Simulation summary

r²SCAN predicts that monoclinic Ho2Mn2Fe2Ge2CN [C2/m] has a mean atomic volume of 14.4 Å3/atom.